Computed values

magnesium at the Σ11 [1$\bar{1}$0](332) symmetrical tilt grain boundary in body-centered cubic molybdenum, with 1.07 solute atoms per square nanometre | DFT-r2SCAN (remark: this method missed its lab check) | segregation energy at the most stable site, relative to the most stable site in bulk Mo (negative = bound): -0.31 eV